We ran DFT-PBEsol on wurtzite GaN with Y on 33.3% of the cation sites ((0001) film at -2% biaxial strain, one quasi-random Ga32Y16N48 cell) (remark: not checked against measurements) and found that its kt2 (electromechanical coupling) is 5.5 %.
We ran DFT-r2SCAN on a Zn atom (bonded to 3 O and 1 H; to 4 O without the defect; 2.13 Å from the defect) at an O vacancy holding one H (charge -1; as H on metal; the missing O was bonded to 1 In, 1 Ga and 1 Zn; nearest metals Zn at 1.8 Å, In at 1.8 Å, In at 2.8 Å, In at 2.9 Å and Ga at 3.1 Å) in a-In–Ga–Zn–O with cation ratio In:Ga:Zn = 4:2:3 (remark: such values missed their lab check; a learned potential made the glass; metals trap two of the electrons, and in HSE06 such forms are almost never as stable as charge +1) and found that its C_Q (e²qQ/h) of ⁶⁷Zn is -46.3 MHz and its EFG asymmetry parameter η is 0.68.
When ligand exchange between [TeOF2(OH)3]⁻ and HF yielding [TeOF3(OH)2]⁻ and H2O in aqueous solution is calculated with PBE0-D3(BJ)/SMD//B3LYP-D4 with no outer waters (remark: not checked against measurements, and ωB97M-V/SMD's mean absolute error on binding constants is 8.1 log units), the logarithm of the equilibrium constant (log_10 K) at 25 °C is 3.9.
We ran DFT-PBEsol on a substitutional Ti impurity in bcc Mo (remark: this method missed its lab check) and found that its V_rel is -0.3 Å^3, its strain derivative of the formation energy under tensile biaxial strain in the (110) plane is 6 meV/% and its ∂E_form/∂ε for [100] uniaxial loading with free lateral relaxation, tensile strain positive is 3 meV/%.
We ran r2SCAN+rVV10 on the removal of one surface atom as SiF4(g) on α-cristobalite SiO2(101) with 4.9 F per nm², after adsorbing 4.9 HF per nm² (1.63 nm² cell) (remark: not checked against measurements; a rebuilt layer, which a real surface needn't reach; an upper bound) and found that its minimum removal energy over the sites sampled, any ligands coming from the surface is 2.72 eV.
When an O atom (neighbours Ga at 1.85 Å (which has 4 O), Ga at 1.86 Å (4 O), In at 2.13 Å (4 O); 2.95 Å from the defect) at an O vacancy (charge 0; the missing O was bonded to 3 In and 1 Ga; nearest metals In at 1.5 Å, In at 2.1 Å, Ga at 2.5 Å, In at 2.8 Å and Ga at 3.5 Å) in amorphous-phase InGaZnO4 (1 eV broadening, energies calibrated against the measured ZnO peak) is calculated with r2SCAN with a full core hole (remark: such values missed their lab check; a learned potential made the glass), the X-ray absorption onset E_onset at the O K edge (0.25 Mb criterion) is 532.35 eV, the centre of gravity of the oxygen K-edge X-ray absorption spectrum over 528–548 eV is 538.80 eV, the position of the 1st of 4 absorption peaks at the O K edge is 534.4 eV, the absorption peak position E_peak at the O K edge (peak 2 of 4) is 537.3 eV, the position of the 3rd of 4 oxygen K-edge X-ray absorption peaks is 542.3 eV and the X-ray absorption peak energy E_p (O K edge, 4th of 4 peaks) is 546.1 eV.
We ran r2SCAN+rVV10 on WZ Al0.75Sc0.25N(0001) between Ti-terminated TiB2(0001) plates with no voltage across them (8 cation planes thick, ordered alloy with zigzag chains of the rarer cation, AlB2-type TiB2 strained to fit the film, abrupt single-domain model, planes counted from the interface that the polarization points away from) (remark: not checked against measurements; the electrode is strained by up to 6.8%) and found that its mean cation Bader charge q_Bader in cation plane 7 is 2.26 e and its mean cation Bader charge q_Bader in cation plane 8 is 1.51 e.
When the gas-phase dissociation SiF3(OH)⁻ → SiF2(OH) + F⁻ is calculated with ωB97M-V//ωB97X-D3(BJ) (remark: not checked against measurements; the ion is at best metastable), the energy of dissociation at 0 K is 3.05 eV.
We ran CCSD(T)//ωB97X-D3(BJ) on the electron-induced loss of a singly charged chlorine cation from gas-phase SnCl3I leaving neutral SnCl2I and 2 free electrons (remark: not checked against measurements) and found that its 0 K thermochemical threshold energy is 16.42 eV.
When gaseous PH(OH)⁻ (anion of: hydrido(hydroxo)phosphorus) is calculated with ωB97M-V//ωB97X-D3(BJ), the 2S+1 (ground state) is 1.
We ran harmonic transition-state theory on rev-vdW-DF2 on the reaction CH3C(CH2)CH3* → CH3C(CH)CH3* + H* on Ir(111) (remark: this method missed its lab check on barriers) and found that its log10 of the forward rate coefficient in s⁻¹ at 200 °C is 11.3, its log10 of the forward rate coefficient in s⁻¹ at 300 °C is 11.5, its log10 of the forward rate coefficient in s⁻¹ at 400 °C is 11.7, its log10 of the reverse reaction rate per site in s⁻¹ at unit coverages and 300 °C is 8.4 and its log10 of the reaction probability per gas-surface collision at 300 °C is 0.0.
We ran r2SCAN + Boltzmann transport with a constant mean free path on Au2 Ba1 (P6/mmm) (r²SCAN geometry) (remark: not checked against measurements) and found that its [ρ(B) − ρ(0)]/ρ(0) (orbital, B ⊥ J, mean of three axes, Bλ = 100 T nm) is 1.3 %, its [ρ(B) − ρ(0)]/ρ(0) (orbital, B ⊥ J, mean of three axes, Bλ = 1000 T nm) is 42 %, its three-axis-averaged longitudinal orbital magnetoresistance at Bλ = 100 T·nm is 0.79 % and its three-axis-averaged longitudinal orbital magnetoresistance at Bλ = 1000 T·nm is 12 %.
When the reaction Al(CH3)3Cl* + ScCl2* → Al(CH3)2Cl* + Sc(CH3)Cl2* on Al/Sc-terminated Al3Sc(111) is calculated with RPBE//rev-vdW-DF2 (remark: an adsorbate has partly split; the saddle is only one stage's, and another may be higher; DFT didn't follow the whole path), the activation barrier from reactants adsorbed at infinite separation is 0.20 eV.
We ran DFT-r2SCAN on oxygen vacancy with incorporated nitrogen near the interface between amorphous Al2O3 and the amorphous InGa3Zn2O8 beneath it (distance from interface 1 into the amorphous InGa3Zn2O8: 2.6 Å) (remark: one site in one model; one charge is only metastable; the glass itself may hold the carrier; includes a wider rearrangement of the stack; the same calculation in HSE06 missed its lab check) and found that its (+2/+1) charge transition level above the VBM of amorphous InGa3Zn2O8 is -0.53 eV.
We ran DFT-PBEsol on Au2 P2 Pb1 (Cmcm) (r²SCAN geometry, a < c < b setting) and found that its resistivity–mean free path product for transport along a, constant-λ approximation is 13.3 ×10⁻¹⁶ Ω m², its product of bulk resistivity and electron mean free path for current along b, with constant mean free path is 19.7 ×10⁻¹⁶ Ω m², its c-axis ρ₀λ figure of merit in the constant-mean-free-path approximation is 16.1 ×10⁻¹⁶ Ω m² and its ρ_0λ from the directionally averaged conductivity in the constant-mean-free-path approximation is 16.0 ×10⁻¹⁶ Ω m².
When a Cu atom occupying a Ti lattice site in anatase TiO2 (I4_1/amd) (charge 0, spin 3/2, about C2v symmetry, nucleus: Ti with 6 O at 1.81 to 2.10 Å, 3.15 Å from the atom with the most spin, mean of 2 alike) is calculated with r2SCAN on HSE06 geometries (remark: hardly checked against measurements for such a metal; a lower, rearranged state exists; in a test radical the isotropic part was over 25% off the all-electron value), the isotropic hyperfine parameter a for ⁴⁷Ti is 2.14 MHz and the titanium-47 axial hyperfine parameter b, defined by A∥ = a + 2b is -0.16 MHz.